Calculated properties

| compound | system | method | remark | transition level above valence band of amorphous InGaZn4O7 (+1/0) [eV] | transition level below conduction band of amorphous InGaZn4O7 (+1/0) [eV] | transition level above valence band of amorphous Al2O3 (+1/0) [eV] | transition level below conduction band of amorphous Al2O3 (+1/0) [eV] |
|---|---|---|---|---|---|---|---|
| interstitial O near the a-Al₂O₃/a-InGaZn₄O₇ interface | 1.4 Å into the amorphous Al2O3 from interface 2, bonded to 2 Al + 1 In at charge +1, bonded to 2 Al + 1 In at charge -2 | HSE06 | one site in one model; the glass itself may hold the carrier; the defect moves or rebonds away from this site; this method missed its lab check | 0.85 | 1.62 | 0.87 | 4.57 |